First-principles data

According to r2SCAN-D4//ωB97X-D3(BJ), the gas-phase dissociative electron attachment e⁻ + CrO2I2 → CrOI2⁻ + O (remark: not checked against measurements; the double hybrid and the other functionals disagree) has a thermochemical threshold energy at 0 K of 1.97 eV.

At the B2GP-PLYP-D3(BJ)//ωB97X-D3(BJ) level, the gas-phase dissociative ionization e⁻ + MoCl5(NHMe) → MoCl4(NHMe) + Cl⁺ + 2 e⁻ (remark: not checked against measurements) shows a thermochemical threshold energy at 0 K of 14.55 eV.

According to B2GP-PLYP-D3(BJ)//ωB97X-D3(BJ), the dissociative (e,2e) ionization of gas-phase C$_{5}$F$_{10}$O to CF$_{3}$⁺ and neutral CF$_{3}$CFC(O)CF$_{3}$ (parent molecule: perfluoro(3-methyl-2-butanone)) (remark: this method's mean absolute error is over its lab check's limit) has a thermochemical threshold energy at 0 K of 12.39 eV.

At the PBE0-D3(BJ)//ωB97X-D3(BJ) level, the ZnCl + Br⁺ + 2e⁻ channel in the electron ionization of gas-phase ZnClBr (remark: not checked against measurements) shows a thermochemical threshold energy at 0 K of 15.57 eV.

At the r2SCAN-D4//ωB97X-D3(BJ) level, dissociative electron capture by gaseous TiI4 to give TiI3 + I⁻ (remark: not checked against measurements) shows a thermochemical threshold energy at 0 K of -0.31 eV.

According to ωB97M-V//ωB97X-D3(BJ), dissociative electron attachment to gas-phase ZrCl$_{3}$(NSi$_{2}$H$_{6}$) forming NSi$_{2}$H$_{6}$⁻ and ZrCl$_{3}$ (remark: not checked against measurements) has a thermochemical threshold energy at 0 K of 1.62 eV.

According to r2SCAN-D4//ωB97X-D3(BJ), the gas-phase dissociative ionization e⁻ + PhEt → C8H9 (SMILES C[CH]c1ccccc1) + H⁺ + 2 e⁻ (parent molecule: ethylbenzene) has a thermochemical threshold energy at 0 K of 17.03 eV.

According to r2SCAN-D4//ωB97X-D3(BJ), the gas-phase electron-impact dissociative ionization e + IrO$_{2}$F → IrOF⁺ + O + 2e (remark: not checked against measurements) has a thermochemical threshold energy at 0 K of 15.36 eV.

According to B2GP-PLYP-D3(BJ)//ωB97X-D3(BJ), the gas-phase dissociative electron attachment e⁻ + GeMe(OMe)2 → Ge(OMe)2 + CH3⁻ (remark: not checked against measurements) has a thermochemical threshold energy at 0 K of 0.97 eV.

According to PBE0-D3(BJ)//ωB97X-D3(BJ), the ion-pair process e⁻ + InCl$_{2}$(OH$_{2}$) → [InCl$_{2}$]⁻ + [H$_{2}$O]⁺ + e⁻ (gas phase) (remark: not checked against measurements) has a thermochemical threshold energy at 0 K of 9.78 eV.

According to PBE0-D3(BJ)//ωB97X-D3(BJ), the EI fragmentation Al(SiCl3)Cl2 + e⁻ → [SiCl3]⁺ + AlCl2 + 2e⁻ (gas phase) (remark: not checked against measurements) has a thermochemical threshold energy at 0 K of 10.83 eV.

At the ωB97M-V//ωB97X-D3(BJ) level, electron-impact ion-pair formation from gas-phase RhF$_{2}$(OH) yielding RhF$_{2}$⁺ and OH⁻ (remark: not checked against measurements) shows a thermochemical threshold energy at 0 K of 10.90 eV.